compound  symmetry  system  functional  remark  electron effective mass [m0]
Li<sub>6</sub>AsBi  P-6m2, No. 187  -  hybrid DFT (HSE06)  -  0.28
PdAs<sub>2</sub>F<sub>12</sub>  P-1, No. 2  -  rev-vdW-DF2  doubtful  3.80
Mg<sub>3</sub>La<sub>2</sub>LuN<sub>3</sub>O<sub>3</sub>  C2/m, No. 12  -  HISS  doubtful  0.66
Li5PTe  P4/mmm  on the lattice of Li5PSe  DFT (PBEsol)  -  0.43
C4H4N8O2  P21/c  -  r2SCAN+D3(BJ)  -  4.87
LuScCu2O2Se2  P4mm  -4.5% uniaxial strain along [110]  DFT (PBEsol)  -  1.02
LiCoC2O6  R-3  -  DFT (r2SCAN)  -  3.60
TlCuTiSe<sub>3</sub>  P2<sub>1</sub>/m, No. 11  -  DFT (r2SCAN)  -  1.15